DFT results

rev-vdW-DF2 predicts that C atom adsorbed on the Al-terminated NiAl(100) surface has a minimum adsorbate–surface C–Al distance of 2.02 angstrom and a minimum adsorbate–surface C–Ni distance of 2.21 angstrom.
rev-vdW-DF2 predicts that CH3CH(CH3)NCCH2* on Al/Cu-terminated η2-CuAl(001), Miller indices in the b < c < a setting has a minimum adsorbate–surface C–Al distance of 2.06 angstrom, a minimum adsorbate–surface N–Al distance of 1.96 angstrom, a max. C-C bond length (adsorbate) of 1.53 angstrom and a maximum C-N bond length within the adsorbate of 1.49 angstrom.
rev-vdW-DF2 gives cyclo[CH2CH2CH2CH2CH] adsorbed on Al-terminated D023-ZrAl3(110) a minimum adsorbate–surface C–Al distance of 2.04 angstrom and a max. C-C bond length (adsorbate) of 1.55 angstrom.
rev-vdW-DF2 gives CH3CH2CH2CH2* on Al-terminated Ni2Al3(10-11) a minimum adsorbate–surface C–Al distance of 2.03 angstrom and a max. C-C bond length (adsorbate) of 1.53 angstrom.